r2SCAN gives (SiO2)0.675(Y2O3)0.101(Al2O3)0.083(TiO2)0.142 glass (remark: a learned potential made the glass) a static k value of 7.32.
r2SCAN+rVV10 gives amorphous Si55La36Mg9 oxide (remark: a learned potential made the glass) a density (d) of 4.129 g cm⁻³, a Young's modulus of elasticity of 74.2 GPa, an avg. CN of cations of 5.26, an average distance between bonded atoms of 2.106 Å and a per-atom formation energy of -3.29 eV/atom.
r2SCAN with HSE06's shift predicts that Zr0.54La0.46O1.49N0.18 glass (remark: a learned potential made the glass) has a theoretical Tauc gap of 3.81 eV and a refractive index at 633 nm of 2.206.
r2SCAN+rVV10 gives B41H23N21Si15 glass (1.974 g/cc) (remark: a learned potential made the glass) a Young's modulus of elasticity of 107 GPa, a mean coordination of 4.09, an average distance between bonded atoms of 1.739 Å, a per-atom formation energy of -0.335 eV/atom and a pressure of 1.5 GPa.